Simulation summary

DFT (r2SCAN) gives a H interstitial (Hᵢ) in Ru₇Mo (P6̄m2) a binding energy for single-H insertion of -0.08 eV, a relaxation volume Ω_rel of an interstitial hydrogen atom of 2.1 Å^3 and a change in total magnetization of the cell upon insertion of one H atom of 0.00 μ_B.
DFT (r2SCAN) gives a H interstitial (Hᵢ) in Pt₄Sr₂Si₂As (I4̄m2) a binding energy for single-H insertion of -0.30 eV and a relaxation volume Ω_rel of an interstitial hydrogen atom of 14.3 Å^3.
DFT (r2SCAN) predicts that interstitial H in Hf3BN2 (Immm) has a binding energy for single-H insertion of -0.78 eV, a relaxation volume Ω_rel of an interstitial hydrogen atom of 2.0 Å^3 and a change in total magnetization of the cell upon insertion of one H atom of 0.00 μ_B.
DFT (r2SCAN) gives a H interstitial (Hᵢ) in Zr₄C₃N (R3̄m) a binding energy for single-H insertion of -0.99 eV, a relaxation volume Ω_rel of an interstitial hydrogen atom of 2.3 Å^3 and a change in total magnetization of the cell upon insertion of one H atom of 0.00 μ_B.
DFT (r2SCAN) gives a H interstitial (Hᵢ) in AgPd₂Ca₂ (Immm) a binding energy for single-H insertion of 0.22 eV, a relaxation volume Ω_rel of an interstitial hydrogen atom of 6.2 Å^3 and a change in total magnetization of the cell upon insertion of one H atom of 0.00 μ_B.
DFT (r2SCAN) gives interstitial H in Pr12Ni6Ge (Im-3) (remark: 4f moments left out) a binding energy for single-H insertion of 0.81 eV, a relaxation volume Ω_rel of an interstitial hydrogen atom of 1.1 Å^3 and a change in total magnetization of the cell upon insertion of one H atom of 0.00 μ_B.
DFT (r2SCAN) predicts that a H interstitial (Hᵢ) in ZrNiAl-type AlPdDy (remark: 4f moments left out) has a binding energy for single-H insertion of 0.46 eV, a relaxation volume Ω_rel of an interstitial hydrogen atom of 3.2 Å^3 and a change in total magnetization of the cell upon insertion of one H atom of 0.00 μ_B.
DFT (r2SCAN) predicts that interstitial H in D03 Fe3Co (Fm-3m) has a binding energy for single-H insertion of -0.32 eV and a relaxation volume Ω_rel of an interstitial hydrogen atom of 2.6 Å^3.
DFT (r2SCAN) predicts that a H interstitial (Hᵢ) in Ga₂AuTb (Cmcm) (remark: 4f moments left out) has a binding energy for single-H insertion of -0.40 eV, a relaxation volume Ω_rel of an interstitial hydrogen atom of 8.2 Å^3 and a change in total magnetization of the cell upon insertion of one H atom of 0.00 μ_B.
DFT (r2SCAN) gives a H interstitial (Hᵢ) in CsC₂N₅ (C2/c) a binding energy for single-H insertion of -1.23 eV, a relaxation volume Ω_rel of an interstitial hydrogen atom of 2.3 Å^3 and a change in total magnetization of the cell upon insertion of one H atom of 1 μ_B.
r2SCAN+rVV10 gives a H interstitial (Hᵢ) in pyrite-type Bi₂Pt (Pa3̄) a binding energy for single-H insertion of -0.49 eV, a relaxation volume Ω_rel of an interstitial hydrogen atom of 5.6 Å^3 and a change in total magnetization of the cell upon insertion of one H atom of 0.00 μ_B.
DFT (PBEsol) gives a H interstitial (Hᵢ) in TiHf₂N₃ (I4/mmm) a binding energy for single-H insertion of -1.61 eV, a relaxation volume Ω_rel of an interstitial hydrogen atom of 2.9 Å^3 and a change in total magnetization of the cell upon insertion of one H atom of 0.00 μ_B.